Calculated properties

Ag3Ni3TeO8 (C2/m), neutral Ag vacancy (site 2 of 2), 30-atom cell
functional: PBEsol+DMFT
largest screened d-shell local moment in the paramagnetic phase: 1.835 μB
largest unscreened (instantaneous) d-shell local moment: 1.886 μB